We ran r²SCAN on Ca2WTeO8 (I-4) (-1% biaxial strain in the (100) plane) and found that its strain energy is 1.484 meV/atom and its mean in-plane stress σ∥ (positive = tensile) is -1.408 GPa.
When MoZrN₂ (P-6m2) (+2% (10-10) biaxial strain) is calculated with SevenNet-0 (machine-learned potential), the strain energy is 10.27 meV/atom and the mean in-plane stress σ∥ (positive = tensile) is 7.620 GPa.